DFT results

At the HSE06-D3//r2SCAN+rVV10 level, CF<sub>4</sub> on fluorinated rutile TiO<sub>2</sub>(110) (5.2 terminal F and 5.2 bridging F per nm²) (intact molecule, surface coverage 0.87 nm^-2) (remark: not checked against measurements; depends on the slab's thickness; the surface is metastable, as it has a lower form) shows an adsorption energy, negative when adsorption is favourable of -0.16 eV.
At the r2SCAN on HSE06 geometries level, the Ga<sub>Al</sub>–Mg<sub>Al</sub> center in theta-alumina (charge +1, spin 1, on the Al site with 4 O at a mean 1.77 Å and the Al site with 6 O at a mean 1.93 Å, about C1 symmetry, nucleus: Al with 4 O at 1.73 to 1.83 Å, 1.83 Å from the atom with the most spin) (remark: the isotropic part lacks core polarization) shows an a<sub>iso</sub>(²⁷Al) of -10.1 MHz and an axial part b of the aluminum-27 hyperfine interaction (A∥ = A<sub>iso</sub> + 2b) of 0.38 MHz.
At the DFT-HSE06 level, the Si<sub>Ga</sub>–Si<sub>Ga</sub> center in zincblende gallium phosphide (charge +1, spin 1/2, about C2v symmetry, nucleus: P with 2 Si at 2.30 to 2.31 Å and 2 Ga at 2.42 Å, 2.3 Å from the atom with the most spin) (remark: the isotropic part lacks core polarization) shows a smallest-magnitude principal value of the ³¹P hyperfine tensor of 705 MHz, a median-magnitude eigenvalue of A(³¹P) of 749 MHz and a ³¹P principal hyperfine coupling constant (largest in magnitude) of 792 MHz.
According to r2SCAN+rVV10, 14.9 H/nm² adsorbed on the initially bare 4H-SiC (11-20) surface (surface area of 1.07 nm² per cell) (remark: from a provisional projection) has an average C-Si back-bond ICOHP before surface modification (bonds that stay intact, surface C that receives 1 added H) of -8.61 eV and an ICOHP_avg,after of retained C–Si back bonds for surface C coordinated by 1 added H of -7.24 eV.
At the rev-vdW-DF2 level, Nb_5/ZnO(10-10) (wurtzite, bare surface) (no chemical reaction with the support) (remark: the same calculation in r2SCAN+rVV10 missed its lab check; a larger cell may hold a lower, longer shape; rests on an intact structure that is metastable against reacting with the surface; the flat form isn't level) shows an E(heaped or upright) − E(flat-lying) of -0.33 eV.
According to r2SCAN with HSE06 band edges, S<sub>P</sub> in ordered Ga<sub>0.75</sub>Al<sub>0.25</sub>P (P-43m, #215) (alloy with ordered site occupancies) (remark: a further charge may be stable; this method missed its lab check) has a most positive stable charge state of 1 e and a lower limit of the stable charge states of 0.00 e.
At the DFT-r2SCAN level, Mo<sub>Ga</sub> in beta-gallium oxide (C2/m, #12) (Ga site in a shell of 6 O, mean radius 2.00 Å, charge states +3 and +2 with net moments of 0 μB and 1 μB respectively, the +3 state being metastable) (remark: such energies were too low in their lab check) shows a classical (Franck-Condon) emission energy for radiative electron capture at charge +3 of 1.52 eV.
According to HSE06 ΔSCF on r2SCAN+rVV10 geometries, a Si atom (in H2ISi; bonded to 2 H and I, and to N of the surface) of reacted SiH2I2 (split into H2ISi (on Ga and N) and I (on Ga)) on bare GaN(10-10) (coverage 1.01 per nm²) (remark: its lab check passed, but had no case like this; other products may be lower) has an E<sub>B</sub>(Si 2p3/2) (adsorbate-free surface E<sub>vac</sub> = 0, calibrated to one experimental line) of 106.52 eV.
According to r2SCAN+rVV10, an α-In2Se3-type monolayer of GaInSe3 (Se-Ga-Se-In-Se from the bottom) (the polar form is the one with its fourfold metal below, uniform polarization reversal at fixed lattice, starting with the fourfold metal below and sixfold above, s is the path length over all atoms) (remark: not checked against measurements) has a V(top vacuum) − V(bottom vacuum) at s = 2.35 Å of -0.38 V, a V(top vacuum) − V(bottom vacuum) at s = 2.73 Å of 0.05 V, a V(top vacuum) − V(bottom vacuum) at s = 3.01 Å of 0.39 V, a V(top vacuum) − V(bottom vacuum) at s = 3.46 Å of 0.84 V, a V(top vacuum) − V(bottom vacuum) at s = 3.75 Å of 1.01 V and a V(top vacuum) − V(bottom vacuum) at s = 4.13 Å of 1.12 V.
At the harmonic transition-state theory on r2SCAN+rVV10//rev-vdW-DF2 level, the surface dissociation step CH<sub>3</sub>CCHC(CH<sub>3</sub>)O* + * → CH<sub>3</sub>C(O)CHCCH<sub>2</sub>* + H* on Al/Ru-terminated RuAl(110) (remark: the same calculation in rev-vdW-DF2 missed its lab check on barriers; the slab's lower magnetic state isn't used) shows a log10(k<sub>f</sub>/s⁻¹) at 200 °C of 11.1, a log10(k<sub>f</sub>/s⁻¹) at 300 °C of 11.4, a log10(k<sub>f</sub>/s⁻¹) at 400 °C of 11.6 and a log10 of the site-normalized backward rate constant in s⁻¹ at unit coverages, 300 °C of 7.1.
At the r2SCAN+rVV10//rev-vdW-DF2 level, the reaction Al(N(CH3)2)2(Cp)* → Al(N(CH3)2)2* + (Cp)* on Al/Cu-terminated η2-CuAl(001) (axes b < c < a) (remark: the same calculation in rev-vdW-DF2 missed its lab check; the barrier may be too low, as DFT didn't follow the whole path) shows a TS energy vs. gas-phase reactant of -2.57 eV.
At the rev-vdW-DF2 level, an ordered monolayer of the carboxylic acid C9H18O2 (R-COOH → RCOO* + ½ H2, R = octyl) on pristine (110) facet of Nb (remark: this kind of calculation missed its lab check; at one density or more, a carboxylate has bent over, and binds through its carbon too) shows a surface coverage that minimizes the energy per molecule (out of 3.72, 4.34 and 5.21) of 3.72 molecules/nm².
At the DFT-r2SCAN level, an O atom (bonded to 3 In and 1 Zn; 3.65 Å from the defect) at an O vacancy holding one H (charge +1; as H on metal; the missing O was bonded to 1 In and 3 Zn; nearest metals In at 1.8 Å, Zn at 2.1 Å, Zn at 2.2 Å, Zn at 2.2 Å and In at 3.3 Å) in amorphous InZnO_x (In/Zn = 1/3) (remark: such values missed their lab check; a learned potential made the glass) shows a ¹⁷O C_Q of -2.24 MHz and a quadrupolar asymmetry of 0.22.
At the LAK on r2SCAN geometries level, an O atom (neighbours Ga at 1.85 Å (which has 4 O), Ga at 1.92 Å (4 O), In at 2.10 Å (6 O); 2.37 Å from the defect) at interstitial H (charge -1; as H on metal; nearest metals Ga at 1.7 Å, Zn at 1.8 Å, Zn at 2.3 Å, Ga at 2.4 Å and Ga at 3.5 Å) in amorphous In-Ga-Zn oxide (In:Ga:Zn = 1:1:2) (remark: such values missed their lab check; a learned potential made the glass; usually not the lowest form at this charge) shows a ¹⁷O C_Q of 4.87 MHz and a quadrupolar asymmetry of 0.46.
At the r2SCAN+rVV10 on rescaled r2SCAN geometries level, Br<sub>i</sub> in Ru<sub>2</sub>Al<sub>3</sub> (I4/mmm, #139) (p(HBr) = p(H<sub>2</sub>) = 1 bar, assuming no compound formation) (remark: not checked against measurements; the small cell strains the interstitial, raising its energy) shows a log10 of the equilibrium concentration of dissolved Br in atoms per host atom at 100 °C of -96.6, a log10 of the equilibrium concentration of dissolved Br in atoms per host atom at 400 °C of -56.2 and a log10 of the equilibrium concentration of dissolved Br in atoms per host atom at 800 °C of -37.5.
At the DFT-PBEsol level, the band of the antisymmetric Hf-N stretch of NH2 bonded to Hf (mixed with the rock of NH2 bonded to Hf; the lower in wavenumber of 2 such; one mode per cell) at the reacting site after the step N-H* + N-Hf(NH2)3* → (N)2Hf(NH2)2* + NH3 (earlier: HfCl4 binds at N-H and loses Cl as HCl, then NH3 replaces the grafted group's Cl with NH2, releasing HCl (three times)) on β-Si<sub>3</sub>N<sub>4</sub>(0001) with 6.0 NH<sub>2</sub>/nm² and 6.0 NH/nm² (in-plane cell area of 1.5 nm²) (remark: the product may have lower forms) shows a mean length of the bonds involved in the stretch of 2.100 Å.